DFT results

SiC in P3m1, +2% uniaxial strain along [1-100], other dimensions held / mBJ / hole mass (harmonic mean over directions): 0.564 m_e / median energy of the optical transitions: 8.288 eV [experiment: unstrained SiC (alpha, wurtzite, P63mc): hole mass = 1 m_e (300 K)]
Ba2TlPCl2 in P-6m2, +3% biaxial strain in the (0001) plane / MS2 (remark: doubtful) / hole mass (harmonic mean over directions): 3.168 m_e
Cs2UO2Cl4 (cesium uranyl chloride) in C2/m, +1.5% biaxial strain in the (001) plane / r2SCAN+D4 (remark: doubtful) / hole mass (harmonic mean over directions): 5.890 m_e
C3H6N8 in P-1 / r2SCAN+D3(BJ)-ATM (remark: doubtful) / hole mass (harmonic mean over directions): 2.823 m_e